Q: What does GGA-PBEsol give for fluorite-type O<sub>2</sub>Si?
A: The E − E(P3221) is 943.3 meV per atom.